First-principles data

| crystal | symmetry | system | theory | result |
|---|---|---|---|---|
| Li2Ca3AgSb3 | Amm2, orthorhombic | - | r2SCAN | formation energy -1.0 eV atom⁻¹ |
| KPtO3 | Pm-3m | - | r2SCAN | site magnetic moment (max.) 0.61 μ_B; μ_0M_s 0.32 T; absolute spin polarisation at the Fermi level 65 %; E(lowest non-FM order) − E(FM) 64 meV per magnetic atom |
| CdReCO6 | P-1, triclinic | - | r2SCAN | formation energy -1.5 eV atom⁻¹ |
| lithium zirconium nitride | P-3m1, trigonal | - | the Wannier-Mott model (on r2SCAN's masses and permittivity) | effective Bohr radius of the Mott-Wannier exciton 9.1 Å; excitonic binding energy EB from the Mott–Wannier model 0.119 eV |
| SrCdC4 | Fmmm, orthorhombic | wavelength: 450, thickness: 10 | r2SCAN, from the optical spectrum | plasma frequency of the conduction electrons 3.96 eV |
| YNi2SiP | I4mm | - | PBEsol | electron-phonon resistivity at 300 K 13 micro-ohm cm |
| BaPtC3 | P6/mmm, hexagonal | - | r2SCAN | formation energy -0.4 eV atom⁻¹ |
| Ni3CdBiS2 | R-3m, rhombohedral | - | PBEsol | volume 16 Å³ per atom |
| HfZr4C5 | I4/m | - | r2SCAN | formation energy -1.0 eV atom⁻¹ |
| Rh2In9 | P2_1/c, monoclinic | - | r2SCAN | magnetic moment 0.0 μ_B/atom |
| KBaN | F-43m, cubic | - | at 0 K, r2SCAN | max. clamped EO coefficient rij 27.79 pm/V; n³r^S in the optimum orientation 589.2 pm/V; maximum clamped n³r/ε (ε along the applied field) 31.91 pm/V |
| Bi2O2(TeO3) | Aem2 | - | DD-r2SCANH with spin-orbit coupling | DD-r2SCANH minimum direct gap minus fundamental gap 0.00 eV |